Relaxed structures from a DFT study of Ge on Si's site at the Si core of the 90° Shockley partial in SiC (F-43m)

They can include metastable forms and reference structures, such as a clean host or a free molecule. Learned potentials proposed many of the starting structures, and made any amorphous part.

The defect in the dipole's cell (C288GeSi287, charge -2), relaxed in r2SCAN:
576
Lattice="15.0888 -15.1411 0.0158 16.9147 15.1411 -0.0209 0 0 12.3218" pbc="T T T"
Si 17.457 -12.283 0.011
C 12.053 -10.417 0.011
Si 13.833 -9.777 0.01
C 8.442 -7.883 0.017
C 13.82 -7.885 0.007
Si 15.604 -7.251 0.006
C 15.641 -5.366 0.005
C 20.923 -5.377 0.006
Si 22.694 -4.782 0.022
Si 6.6 -4.703 0.011
Si 17.426 -4.73 0.003
C 22.75 -2.898 0.024
C 27.845 -2.918 0.008
C 6.519 -2.815 0.005
C 12.196 -2.827 0
C 17.535 -2.844 0
Si 2.876 -2.197 0.01
Si 14.034 -2.2 0.001
C 2.615 -0.308 0.03
C 14.299 -0.315 0.003
Si 0.81 0.321 0.004
Si 6.046 0.356 0.001
C 16.284 2.213 -0.003
C 27.266 2.157 0.006
Si 18.083 2.843 -0.006
Si 29.041 2.83 -0.005
Si 12.833 2.897 0
C 18.158 4.736 0
C 23.55 4.683 0.029
C 12.871 4.765 0.005
Si 25.35 5.332 0.005
Si 14.635 5.375 0.002
Si 19.952 5.354 0.005
C 9.339 7.244 -0.003
C 14.638 7.255 0.006
C 19.968 7.254 0.002
Si 11.105 7.851 0.019
Si 16.403 7.886 0
Si 21.757 7.886 0.007
C 11.081 9.715 0.047
C 16.364 9.775 -0.004
C 21.73 9.787 -0.004
Si 12.827 10.354 0.006
Si 18.129 10.408 -0.007
C 18.031 12.298 -0.015
Si 14.47 12.906 -0.017
Si 10.955 0.497 0.125
Si 23.539 2.758 0.065
Si 24.518 -2.322 0.171
C 25.056 -0.498 0.606
Ge 8.836 0.482 1.152
C 26.591 -0.495 1.317
C 9.404 -2.733 1.447
C 13.051 -12.937 1.547
C 14.736 -10.407 1.549
C 20.031 -10.366 1.53
Si 16.503 -9.768 1.548
C 11.128 -7.889 1.547
C 16.488 -7.885 1.546
C 21.773 -7.878 1.538
Si 12.927 -7.253 1.549
Si 18.257 -7.246 1.543
C 12.964 -5.356 1.548
C 18.288 -5.367 1.543
C 7.55 -5.301 1.548
Si 9.368 -4.663 1.51
Si 14.769 -4.728 1.545
Si 20.06 -4.747 1.546
C 20.146 -2.866 1.539
C 14.878 -2.839 1.547
Si 11.339 -2.154 1.525
Si 16.693 -2.202 1.54
C 22.171 -0.379 1.49
C 16.94 -0.317 1.525
Si 18.76 0.314 1.497
Si 30.173 0.312 1.512
C 3.261 2.229 1.532
C 13.653 2.22 1.541
C 18.964 2.203 1.528
C 8.449 2.374 1.469
Si 15.433 2.848 1.54
Si 20.793 2.806 1.533
Si 4.985 2.904 1.515
Si 10.209 2.957 1.528
C 15.5 4.738 1.542
C 20.849 4.712 1.543
C 26.243 4.665 1.539
C 10.226 4.804 1.538
Si 6.696 5.407 1.507
Si 11.996 5.383 1.545
Si 17.28 5.367 1.541
C 17.293 7.261 1.541
C 22.668 7.252 1.549
Si 13.751 7.872 1.547
Si 19.074 7.89 1.54
C 13.715 9.75 1.549
C 19.042 9.788 1.536
Si 15.464 10.394 1.537
Si 20.823 10.429 1.535
C 15.371 12.28 1.524
Si 17.11 12.93 1.524
C 16.887 14.821 1.518
Si 14.812 -12.294 1.551
Si 11.128 -9.803 1.552
Si 23.544 -7.291 1.55
Si 7.545 -7.233 1.559
C 23.539 -5.443 1.559
Si 25.289 -4.837 1.625
C 3.825 -2.813 1.555
Si 21.918 -2.268 1.553
Si 26.963 -2.33 1.555
Si 5.614 -2.148 1.567
C 5.341 -0.259 1.606
C 11.763 -0.298 1.592
Si 3.484 0.343 1.561
Si 13.512 0.326 1.562
Si 26.264 2.729 1.553
Si 22.654 5.33 1.568
C 11.992 7.246 1.556
C 25.261 -2.994 1.715
C 24.382 2.109 1.657
Si 23.916 0.234 1.869
Si 8.607 -2.12 3.033
C 9.123 -0.306 2.958
C 29.278 -0.338 3.011
Si 21.336 0.272 3.019
Si 27.4 0.264 2.964
Si 7.579 2.957 3.02
C 7.578 4.811 3.046
C 15.714 -12.927 3.089
Si 17.465 -12.285 3.092
C 12.048 -10.424 3.089
C 17.394 -10.402 3.087
Si 13.831 -9.781 3.088
Si 19.148 -9.757 3.081
C 8.442 -7.886 3.096
C 13.821 -7.89 3.086
C 19.129 -7.886 3.082
Si 15.603 -7.253 3.085
Si 20.891 -7.268 3.08
Si 10.237 -7.231 3.084
C 15.642 -5.367 3.084
C 20.899 -5.413 3.085
C 10.257 -5.306 3.071
Si 22.664 -4.841 3.092
Si 12.08 -4.706 3.086
Si 17.426 -4.73 3.082
Si 6.655 -4.641 3.094
C 22.673 -3.016 3.089
C 27.848 -2.904 3.103
C 12.164 -2.808 3.095
C 17.533 -2.847 3.079
C 6.646 -2.673 3.093
Si 2.869 -2.199 3.088
Si 14.027 -2.192 3.09
Si 19.319 -2.219 3.077
C 2.625 -0.307 3.085
C 14.306 -0.312 3.112
C 19.547 -0.332 3.056
Si 0.824 0.323 3.07
Si 10.886 0.343 3.106
Si 16.11 0.321 3.085
C 11.018 2.238 3.062
C 16.291 2.213 3.078
C 21.66 2.16 3.096
C 27.241 2.162 3.065
C 5.824 2.352 3.067
Si 18.09 2.841 3.073
Si 29.029 2.82 3.061
Si 12.797 2.851 3.077
C 12.851 4.736 3.083
C 18.163 4.737 3.078
C 23.547 4.683 3.129
Si 25.35 5.328 3.086
Si 9.345 5.402 3.074
Si 14.625 5.361 3.082
Si 19.959 5.358 3.082
C 14.632 7.245 3.085
C 9.338 7.256 3.083
C 19.979 7.266 3.08
Si 11.108 7.848 3.102
Si 16.4 7.881 3.081
Si 21.772 7.903 3.085
C 11.09 9.7 3.129
C 16.361 9.771 3.077
C 21.763 9.828 3.075
Si 12.826 10.357 3.094
Si 18.126 10.405 3.074
C 18.026 12.296 3.064
Si 14.464 12.916 3.056
Si 6.024 0.5 3.21
Si 23.529 2.76 3.186
Si 24.352 -2.346 3.268
C 23.846 -0.514 3.731
Si 8.111 0.508 4.264
C 22.305 -0.499 4.404
C 26.734 -0.382 4.548
C 13.037 -12.94 4.623
Si 14.806 -12.299 4.628
C 14.733 -10.411 4.629
C 20.028 -10.362 4.63
Si 11.147 -9.781 4.63
Si 16.501 -9.771 4.627
C 11.138 -7.877 4.624
C 16.485 -7.888 4.626
C 21.775 -7.875 4.622
Si 23.544 -7.28 4.638
Si 7.545 -7.233 4.638
Si 12.932 -7.248 4.624
Si 18.254 -7.25 4.623
C 12.969 -5.356 4.622
C 18.283 -5.374 4.624
C 23.541 -5.426 4.645
C 7.55 -5.304 4.633
Si 20.054 -4.76 4.623
Si 9.368 -4.671 4.626
Si 14.772 -4.728 4.625
C 20.132 -2.889 4.62
C 3.808 -2.831 4.623
C 14.885 -2.844 4.623
C 9.406 -2.748 4.627
Si 21.9 -2.324 4.612
Si 26.957 -2.273 4.633
Si 16.695 -2.202 4.619
Si 5.578 -2.147 4.627
C 16.944 -0.318 4.621
Si 3.421 0.335 4.643
Si 13.452 0.337 4.648
Si 18.742 0.317 4.603
Si 30.152 0.309 4.571
C 3.254 2.229 4.622
C 13.644 2.222 4.621
C 18.953 2.208 4.617
C 8.439 2.322 4.552
Si 15.431 2.845 4.617
Si 20.775 2.822 4.621
Si 26.335 2.807 4.638
Si 4.979 2.91 4.619
Si 10.199 2.899 4.6
C 15.498 4.736 4.621
C 20.843 4.723 4.627
C 26.278 4.71 4.622
C 10.217 4.767 4.609
Si 22.647 5.341 4.648
Si 6.697 5.406 4.596
Si 11.988 5.368 4.626
Si 17.28 5.364 4.619
C 11.988 7.236 4.638
C 17.292 7.257 4.62
C 22.665 7.259 4.63
Si 13.75 7.865 4.627
Si 19.073 7.885 4.62
C 13.716 9.741 4.628
C 19.039 9.781 4.614
Si 15.463 10.394 4.616
Si 20.818 10.421 4.614
C 15.369 12.285 4.603
Si 17.11 12.931 4.602
C 16.889 14.823 4.583
Si 25.298 -4.826 4.684
C 25.276 -2.974 4.741
Si 11.302 -2.157 4.655
C 5.166 -0.282 4.677
C 11.596 -0.272 4.7
C 24.555 2.141 4.742
Si 24.986 0.26 4.954
C 7.821 -0.285 5.969
Si 21.509 0.263 6.049
Si 8.325 -2.141 6.096
C 19.637 -0.335 6.102
C 29.36 -0.341 6.126
Si 27.565 0.263 6.082
C 21.69 2.161 6.138
C 5.873 2.257 6.144
Si 7.59 2.935 6.104
C 7.578 4.792 6.129
Si 9.346 5.387 6.148
C 18.03 12.298 6.146
Si 14.469 12.906 6.144
C 15.707 -12.927 6.17
Si 17.457 -12.283 6.171
C 12.052 -10.417 6.171
C 17.393 -10.397 6.168
Si 13.833 -9.777 6.17
Si 19.145 -9.739 6.162
C 8.442 -7.884 6.178
C 13.82 -7.885 6.167
C 19.133 -7.867 6.163
Si 15.604 -7.251 6.167
Si 10.24 -7.244 6.165
Si 20.901 -7.249 6.162
C 15.641 -5.366 6.166
C 20.923 -5.377 6.167
C 10.272 -5.335 6.153
Si 22.694 -4.782 6.183
Si 6.603 -4.697 6.172
Si 12.092 -4.717 6.163
Si 17.426 -4.73 6.164
C 22.75 -2.898 6.185
C 27.844 -2.918 6.169
C 6.526 -2.804 6.167
C 12.198 -2.829 6.162
C 17.535 -2.844 6.161
Si 2.875 -2.196 6.171
Si 14.036 -2.2 6.163
Si 19.33 -2.215 6.152
C 2.614 -0.308 6.189
C 14.304 -0.316 6.166
Si 0.81 0.322 6.164
Si 16.1 0.323 6.152
Si 6.05 0.361 6.176
C 16.285 2.213 6.159
C 27.266 2.156 6.167
C 11.076 2.343 6.154
Si 18.084 2.843 6.155
Si 23.539 2.758 6.226
Si 29.041 2.83 6.155
Si 12.831 2.895 6.161
C 18.158 4.737 6.161
C 23.55 4.683 6.19
C 12.87 4.763 6.166
Si 25.35 5.332 6.167
Si 14.634 5.374 6.163
Si 19.952 5.355 6.166
C 9.339 7.242 6.158
C 14.638 7.255 6.166
C 19.969 7.256 6.163
Si 11.104 7.85 6.18
Si 16.403 7.886 6.161
Si 21.758 7.888 6.168
C 11.08 9.714 6.208
C 16.364 9.775 6.157
C 21.733 9.791 6.157
Si 12.826 10.353 6.167
Si 18.129 10.408 6.154
Si 24.518 -2.322 6.332
Si 10.924 0.492 6.298
C 25.056 -0.499 6.767
Si 8.823 0.5 7.322
C 26.591 -0.495 7.478
C 9.411 -2.739 7.61
C 8.452 2.316 7.627
C 13.05 -12.937 7.708
Si 14.812 -12.294 7.711
C 14.736 -10.407 7.71
C 20.029 -10.365 7.691
Si 11.129 -9.804 7.713
Si 16.503 -9.768 7.709
C 11.129 -7.891 7.708
C 16.488 -7.885 7.706
C 21.773 -7.88 7.699
Si 12.927 -7.254 7.71
Si 23.544 -7.292 7.711
Si 7.545 -7.233 7.719
Si 18.256 -7.245 7.704
C 12.965 -5.357 7.709
C 18.287 -5.367 7.704
C 23.539 -5.444 7.72
C 7.551 -5.3 7.708
Si 9.37 -4.665 7.671
Si 14.77 -4.729 7.706
Si 20.059 -4.747 7.707
C 20.146 -2.866 7.7
C 3.824 -2.813 7.716
C 14.879 -2.84 7.708
Si 21.917 -2.267 7.714
Si 26.963 -2.33 7.716
Si 11.342 -2.155 7.685
Si 16.694 -2.202 7.701
Si 5.611 -2.145 7.728
C 22.171 -0.379 7.651
C 16.942 -0.317 7.686
Si 3.477 0.343 7.721
Si 13.512 0.326 7.72
Si 18.761 0.314 7.658
Si 30.172 0.312 7.672
C 3.259 2.229 7.693
C 13.654 2.22 7.702
C 18.965 2.203 7.689
Si 26.264 2.728 7.714
Si 15.433 2.848 7.7
Si 20.793 2.807 7.694
Si 4.981 2.907 7.676
Si 10.205 2.944 7.686
C 15.5 4.738 7.703
C 20.85 4.713 7.704
C 26.243 4.665 7.7
C 10.221 4.794 7.699
Si 22.654 5.33 7.729
Si 6.696 5.405 7.668
Si 11.993 5.378 7.705
Si 17.28 5.367 7.702
C 11.989 7.243 7.717
C 17.293 7.261 7.702
C 22.668 7.253 7.71
Si 13.75 7.87 7.708
Si 19.074 7.89 7.702
C 13.714 9.749 7.71
C 19.042 9.788 7.697
Si 15.463 10.393 7.698
Si 20.823 10.43 7.696
C 15.37 12.28 7.685
Si 17.109 12.929 7.684
C 16.886 14.821 7.678
Si 25.288 -4.838 7.786
C 5.329 -0.257 7.768
C 11.765 -0.3 7.751
C 24.382 2.109 7.818
C 25.261 -2.995 7.876
Si 23.916 0.234 8.029
C 9.102 -0.28 9.046
Si 27.4 0.264 9.125
C 15.713 -12.927 9.25
C 17.393 -10.402 9.248
Si 13.831 -9.781 9.249
Si 19.147 -9.756 9.242
C 13.821 -7.89 9.248
C 19.128 -7.885 9.243
Si 15.603 -7.254 9.246
Si 20.89 -7.268 9.24
Si 10.237 -7.232 9.245
C 15.642 -5.368 9.245
C 20.899 -5.412 9.245
C 10.258 -5.309 9.231
Si 12.081 -4.707 9.247
Si 17.426 -4.73 9.244
C 17.533 -2.847 9.241
Si 2.866 -2.199 9.249
Si 19.319 -2.219 9.238
Si 8.605 -2.11 9.181
C 2.618 -0.307 9.244
C 19.547 -0.332 9.217
C 29.278 -0.338 9.172
Si 0.82 0.323 9.23
Si 10.877 0.346 9.249
Si 16.111 0.321 9.245
Si 21.336 0.272 9.18
C 11.019 2.238 9.221
C 16.291 2.212 9.238
C 27.241 2.162 9.226
C 5.82 2.354 9.226
Si 18.09 2.841 9.234
Si 29.029 2.819 9.222
Si 7.579 2.946 9.175
Si 12.797 2.851 9.236
C 12.85 4.735 9.244
C 18.164 4.737 9.239
C 7.579 4.802 9.203
Si 25.35 5.328 9.247
Si 9.343 5.398 9.234
Si 14.624 5.361 9.243
Si 19.959 5.358 9.243
C 14.631 7.245 9.246
C 9.337 7.253 9.243
C 19.979 7.266 9.241
Si 16.399 7.88 9.241
Si 21.772 7.903 9.246
C 16.361 9.77 9.238
C 21.763 9.829 9.236
Si 18.125 10.405 9.235
C 18.025 12.295 9.225
Si 14.464 12.915 9.217
Si 17.462 -12.284 9.253
C 12.049 -10.424 9.25
C 8.442 -7.886 9.257
Si 22.664 -4.841 9.253
Si 6.655 -4.639 9.254
C 22.673 -3.016 9.25
C 27.847 -2.904 9.264
C 12.166 -2.81 9.256
C 6.645 -2.67 9.252
Si 14.028 -2.193 9.251
C 14.307 -0.312 9.27
C 21.66 2.16 9.257
Si 23.529 2.76 9.347
C 23.547 4.683 9.29
Si 11.107 7.846 9.263
C 11.089 9.699 9.29
Si 12.826 10.356 9.255
Si 24.353 -2.346 9.429
Si 6.009 0.502 9.365
C 23.846 -0.514 9.892
Si 8.104 0.506 10.386
C 22.305 -0.499 10.565
C 26.734 -0.382 10.71
Si 30.152 0.309 10.732
C 8.437 2.316 10.711
C 16.888 14.823 10.745
C 13.036 -12.94 10.784
Si 14.806 -12.3 10.789
C 14.732 -10.411 10.79
C 20.028 -10.362 10.79
Si 11.147 -9.781 10.792
Si 16.501 -9.771 10.788
C 11.138 -7.877 10.785
C 16.485 -7.888 10.787
C 21.774 -7.875 10.78
Si 23.544 -7.281 10.798
Si 7.545 -7.234 10.798
Si 12.932 -7.248 10.786
Si 18.253 -7.25 10.784
C 12.969 -5.356 10.783
C 18.283 -5.374 10.785
C 23.541 -5.426 10.806
C 7.55 -5.304 10.793
Si 20.054 -4.76 10.784
Si 25.298 -4.826 10.845
Si 9.367 -4.67 10.781
Si 14.772 -4.729 10.786
C 20.132 -2.889 10.781
C 3.806 -2.832 10.783
C 14.885 -2.844 10.785
C 9.405 -2.744 10.776
Si 21.9 -2.324 10.773
Si 26.957 -2.273 10.794
Si 11.301 -2.159 10.812
Si 16.695 -2.202 10.78
Si 5.575 -2.147 10.787
C 5.154 -0.282 10.83
C 11.587 -0.273 10.849
C 16.943 -0.318 10.782
Si 3.414 0.335 10.802
Si 13.452 0.337 10.803
Si 18.741 0.317 10.764
C 3.252 2.23 10.782
C 13.643 2.222 10.781
C 18.953 2.208 10.778
Si 15.431 2.845 10.777
Si 20.774 2.821 10.782
Si 26.335 2.807 10.799
Si 4.978 2.911 10.779
Si 10.197 2.897 10.758
C 15.498 4.736 10.781
C 20.843 4.723 10.788
C 26.278 4.71 10.783
C 10.216 4.766 10.77
Si 22.647 5.341 10.809
Si 6.696 5.406 10.752
Si 11.987 5.367 10.787
Si 17.279 5.364 10.779
C 11.987 7.235 10.799
C 17.292 7.257 10.781
C 22.665 7.259 10.791
Si 13.749 7.864 10.788
Si 19.072 7.885 10.781
C 13.716 9.741 10.789
C 19.038 9.781 10.774
Si 15.463 10.394 10.777
Si 20.817 10.42 10.774
C 15.369 12.285 10.764
Si 17.11 12.931 10.763
C 25.276 -2.974 10.902
C 24.555 2.141 10.903
Si 24.986 0.26 11.115
C 7.789 -0.321 12.055
Si 8.314 -2.154 12.241
Si 21.509 0.262 12.211
Si 27.565 0.263 12.243
C 15.708 -12.927 12.332
C 17.393 -10.397 12.33
Si 19.146 -9.739 12.324
C 19.134 -7.868 12.324
Si 10.239 -7.242 12.326
Si 20.902 -7.249 12.322
C 10.271 -5.331 12.312
Si 12.091 -4.716 12.324
Si 19.33 -2.216 12.313
C 19.636 -0.335 12.263
C 29.361 -0.34 12.288
Si 16.098 0.324 12.313
C 21.69 2.161 12.299
C 5.874 2.255 12.302
C 11.076 2.345 12.315
Si 7.586 2.944 12.26
C 7.576 4.799 12.285
Si 9.346 5.389 12.308
